Computed values

| Compound | System | Theory | Remark | Result |
|---|---|---|---|---|
| SiO2 on Si(111) (model 2) | Si dangling bond (backed by three Si, a centre of the Pb family) near the interface, 1.1 Å into the Si from interface 2 | HISS | one site in one model; the same calculation in HSE06 failed its lab check | transition level above valence band of Si (+1/0) 0.23 eV; transition level above valence band of Si (0/-1) 1.33 eV |
| an O vacancy near the interface of HfO2/SiO2 on Si(001) | 3.5 Å into the amorphous HfO2 from interface 2, the first interface of SiO2 with HfO2, at a site bonded to 3 Hf | r2SCAN | one site in one model; a metastable level in HSE06; the glass itself may hold the carrier; a nearby site is lower; a lower state of another sort isn't counted; the same calculation in HSE06 missed its lab check | transition level above valence band of Si (+1/0) 0.67 eV |